Calculated properties

[r²SCAN] Zn3(AsO4)2 in P21/c: rms displacement at 298 K (Zn, a) = 0.090 Å, rms displacement at 298 K (Zn, b) = 0.089 Å, rms displacement at 298 K (Zn, c) = 0.109 Å, rms displacement at 298 K (As, a) = 0.068 Å, rms displacement at 298 K (As, b) = 0.075 Å, rms displacement at 298 K (As, c) = 0.078 Å
[r²SCAN] TlPrMo2O8 in No. 126: rms displacement at 298 K (O, c) = 0.115 Å, rms displacement at 298 K (O, perpendicular to c) = 0.115 Å